First-principles data

Compound; Space group; Theory; Result
CsAuPSe2S; No. 12; r²SCAN+rVV10; "stiffness coefficient c44 3.3 GPa; stiffness coefficient c55 5.0 GPa; stiffness coefficient c66 9.8 GPa; stiffness coefficient c15 -0.1 GPa; stiffness coefficient c25 0.7 GPa; stiffness coefficient c35 -9.2 GPa"
CaAu2Al3; No. 12; r2SCAN meta-GGA; DOS at the Fermi level 0.35 per eV per atom
CsBiCdTe3; No. 63; r²SCAN+rVV10; "mean Bader basin volume V_Bader of Cs 39.4 Å3; mean Bader basin volume V_Bader of Bi 26.1 Å3; mean Bader basin volume V_Bader of Cd 22.5 Å3; mean Bader basin volume V_Bader of Te 45.9 Å3"
ScTiSnN; No. 186; r2SCAN meta-GGA; "Bader partial charge averaged over Sc sites 1.53 e; Bader partial charge averaged over Ti sites 1.47 e; Bader partial charge averaged over Sn sites -1.01 e; Bader partial charge averaged over N sites -1.99 e"
Sr2PdAs3; No. 69; r²SCAN+rVV10; "Bader partial charge averaged over Sr sites 1.43 e; Bader partial charge averaged over Pd sites -0.65 e; Bader partial charge averaged over As sites -0.74 e"
Mg4PtSi2; No. 166; r2SCAN meta-GGA; DOS at the Fermi level 0.38 per eV per atom
LaZn3P3; No. 62; r2SCAN meta-GGA; "per-atom electron population of the occupied La(5d) states 2.0; per-atom electron population of the occupied La(4f) states 0.2; occupied La 4f band center relative to the valence band maximum -1.78 eV; per-atom electron population of the occupied Zn(3d) states 10; occupied Zn 3d band center relative to the valence band maximum -7.34 eV; per-atom electron population of the occupied P(3p) states 4.4"
MgNi6Zn6; No. 71; r2SCAN meta-GGA; "ε″ (interband, 3 eV) 12; ε″ (interband, 5 eV) 5.5"
Sc2Ir3Ga; No. 164; r2SCAN meta-GGA; "optical absorption per unit volume of a small spherical particle in water between 400 and 700 nm 17 μm²/μm³; optical absorption per unit volume of a small spherical particle in water between 700 and 1350 nm 3.6 μm²/μm³"
Y5Ni2Te2; Cmcm; r²SCAN+rVV10; "ε″ (interband, 0.5 eV) 54; ε″ (interband, 0.75 eV) 29; ε″ (interband, 1 eV) 26; ε″ (interband, 1.25 eV) 19; ε″ (interband, 1.5 eV) 16; ε″ (interband, 2 eV) 11"
Sr2AgZn4Ga3; No. 115; r2SCAN meta-GGA; "optical absorption per unit volume of a small spherical particle in water between 400 and 700 nm 20 μm²/μm³; optical absorption per unit volume of a small spherical particle in water between 700 and 1350 nm 5.3 μm²/μm³"
V2Mn4Al3; P-3m1; r2SCAN meta-GGA; DOS at the Fermi level 0.44 per eV per atom